First-principles data

DD-PBE0 on HSE06 geometries run on silicon, interstitial hydrogen complexed with a substitutional platinum impurity, charge 0, spin 1/2, about Cs symmetry, nucleus: Si with 4 Si at 2.35 to 2.36 Å, 5.94 Å from the atom with the most spin, mean of 2 alike finished: integrated spin magnetization in the atom's Voronoi volume = 0.032 electrons
PBEsol on HSE06 geometries run on 4H-silicon carbide, interstitial oxygen complexed with substitutional phosphorus on the silicon site, 4H polytype, charge 0, spin 1/2, on the hexagonal site of Si, about Cs symmetry, nucleus: Si with 4 C at 1.84 to 1.88 Å, 2.75 Å from the atom with the most spin (remark: this charge is never the stable one) finished: integrated spin magnetization in the atom's Voronoi volume = 0.025 electrons
r2SCAN on HSE06 geometries run on quartz (silica) in P3221, No. 154, interstitial nitrogen, charge 0, spin 1/2, about C1 symmetry, nucleus: Si with 4 O at 1.61 Å, 3.73 Å from the atom with the most spin finished: integrated spin magnetization in the atom's Voronoi volume = 0.000 electrons
HSE06 run on monoclinic hafnium oxide in P21/c, No. 14, oxygen interstitial complexed with interstitial hydrogen, charge 0, spin 1/2, about C1 symmetry, nucleus: Hf with 7 O at 2.03 to 2.26 Å, 2.19 Å from the atom with the most spin (remark: this charge is never the stable one) finished: integrated spin magnetization in the atom's Voronoi volume = -0.010 electrons, Np↑ − Np↓ in the atom's PAW sphere = -0.001 electrons, atomic d spin population ρd (PAW sphere) = -0.010 electrons
HSE06 run on beta-Si3N4 in P63/m, P on Si's site next to interstitial O, charge 0, spin 1/2, about Cs symmetry, nucleus: Si with 4 N at 1.73 to 1.74 Å, 3.35 Å from the atom with the most spin, mean of 2 alike finished: integrated spin magnetization in the atom's Voronoi volume = 0.000 electrons, atomic d spin population ρd (PAW sphere) = 0.001 electrons
PBEsol on HSE06 geometries run on zinc-blende SiGe in F-43m, Cu on Si's site, an ordered alloy, charge -2, spin 1/2, about Cs symmetry, nucleus: Cu with 4 Ge at 2.32 to 2.36 Å, part of the defect, 2.36 Å from the atom with the most spin finished: integrated spin magnetization in the atom's Voronoi volume = 0.166 electrons
r2SCAN on HSE06 geometries run on HZO in Pc, No. 7, substitutional copper on the hafnium site, polar orthorhombic phase, Hf and Zr in alternate (001) planes, charge +2, spin 3/2, about C1 symmetry, nucleus: Zr with 7 O at 2.02 to 2.27 Å, 4.8 Å from the atom with the most spin (remark: a lower, rearranged state exists) finished: integrated spin magnetization in the atom's Voronoi volume = -0.016 electrons
HSE06 run on baddeleyite (zirconia), interstitial carbon, charge +3, spin 1/2, about C1 symmetry, nucleus: Zr with 7 O at 2.03 to 2.25 Å and 1 C at 2.65 Å, 2.65 Å from the atom with the most spin (remark: this charge is never the stable one) finished: integrated spin magnetization in the atom's Voronoi volume = 0.007 electrons, integrated s spin density inside the atomic PAW sphere = 0.001 electrons, atomic d spin population ρd (PAW sphere) = 0.004 electrons